| formula | symmetry | system | functional | theoretical ε(lowest unoccupied) − ε(highest occupied) [eV] |
|---|---|---|---|---|
| MgZn4Te5 | Cm | neutral Zn vacancy (site 3 of 4), 30-atom cell | PBE+D3 | 0.000 |